Computed values

| Compound | Case | Functional | Remark | Result |
|---|---|---|---|---|
| substrate-free HfO₂ film with a thickness of 6 cation layers, cut parallel to the (100) plane of the polar Pca21 crystal | polar direction c, strained +1.5% along both in-plane directions, no surface passivation | one-shot HSE06 on r²SCAN+rVV10 orbitals and geometries | this method missed its lab check; it may have no barrier to the lower form; only metastable; the k-mesh can miss a band edge | mean bulk-based ionization potential (IP) of the top and bottom surfaces 8.70 eV |
| a free-standing (010) film of 6 cation layers cut from monoclinic (P21/c) ZrO2 | at +1.5% biaxial strain, bare | one-shot HSE06 on r²SCAN+rVV10 orbitals and geometries | not checked against measurements; the k-mesh can miss a band edge | VBM depth below the mean vacuum level of the two faces 8.79 eV; mean electron affinity of the two faces 3.63 eV; calculated E_gap (counting any surface states) 5.16 eV |
| 8-cation-layer CeO₂(110) slab (fluorite, Fm-3m) in vacuum | with 1 adsorbed H₂O per face in a 42 Å² surface unit cell | one-shot HSE06 on r²SCAN+rVV10 orbitals and geometries | not checked against measurements; sensitive to the arrangement of H; the k-mesh can miss a band edge | IP (surface with the higher vacuum level) 6.82 eV; ionization potential (IP) at the face with the lower vacuum level 6.77 eV |
| a free-standing (100) film of 6 cation layers cut from polar orthorhombic (Pca21) Hf0.5Zr0.5O2 | polar axis c, Hf and Zr in alternate planes, at -1.5% biaxial strain, bare | HSE06 on r²SCAN+rVV10 geometries | this method missed its lab check; the k-mesh can miss a band edge | ionisation energy from the bulk band edge (polarisation's positive face) 8.65 eV; IP (bulk VBM, P⁻ surface) 8.85 eV |
| a free-standing (110) film of 8 cation layers cut from zinc blende (F-43m) ZnO | indexed on a 4.5 × 4.5 × 4.5 Å cell, bare | HSE06 on r²SCAN+rVV10 geometries | not checked against measurements; the k-mesh can miss a band edge | VBM depth below the mean vacuum level of the two faces 6.92 eV; mean electron affinity of the two faces 4.28 eV; calculated E_gap (counting any surface states) 2.64 eV |
| unsupported (101) thin film of I41/amd anatase TiO₂ with a thickness of 4 metal-atom layers | 2×1 supercell, 2 HCl adsorbed on each surface per 39 Å² cell | one-shot HSE06 on r²SCAN+rVV10 orbitals and geometries | not checked against measurements; sensitive to the arrangement of H; the k-mesh can miss a band edge | VBM depth below the mean vacuum level of the two faces 8.74 eV |